Calculated properties

Fe4As3PTe4 in P1 | DFT (LDA) (remark: doubtful: it includes the strain energy of another functional's geometry) | energy of mixing from FePTe and FeAsTe in the P21/c structure 5.448 meV/atom